First-principles data

When the band of the N-C stretch of CH2 bonded to C and N (mixed with the rock of CH3 bonded to C; C-C stretch of CH3 bonded to C; the lower in wavenumber of 2 such; one mode per cell) at the reacting site before the step (O)2Hf(NEtMe)2* + H2O → (O)2Hf(NEtMe)(OH)* + HNEtMe (earlier: Hf(NEtMe)4 binds at O-H and loses NEtMe as HNEtMe, then the grafted group loses NEtMe as HNEtMe to another O-H) on amorphous SiO2 with 4.1 OH/nm² (in-plane cell area of 1.5 nm²) is calculated with PBEsol (remark: not checked against measurements; one small patch, and a learned potential made the glass; rough, from few k-points), the IR intensity per cell summed over both in-plane directions is 5.2 km/mol.